Simulation summary

[HSE06] ZnInGaO4 [R3m], P on In's site, ordered model, charge +2 (remark: its small supercell probably lowers the symmetry): separation between the phosphorus atom and each of its 2 nearest oxygen atoms = 1.76 Å, P–O bond-stretching stiffness for each of the 2 O atoms closest to P = 1.9 eV/Å², interatomic distance r(P–O) to the 3rd through 4th closest O atoms = 1.78 Å, P–O stretching force constant for the 3rd to 4th nearest O atoms = 1.3 eV/Å², separation between phosphorus and its 5th closest neighboring oxygen atom = 1.78 Å, P–O stretching force constant for the 5th nearest O atom = 0.7 eV/Å²
[r2SCAN] α-Al2O3 [R-3c], P on Al's site, charge -2, P relaxed off the site: d(P–O) for the 3 closest O neighboring P or its starting site = 1.93 Å, P–O stretching force constant for the 3 nearest O atoms among the neighbors of P and of its initial site = 2.5 eV/Å², interatomic distance between P and the 4th through 6th closest of the oxygen atoms adjacent to it or to its unrelaxed position = 2.82 Å, stretching constant k(P–O) for the 4th–6th nearest O among atoms neighboring P or its starting site = 1.4 eV/Å²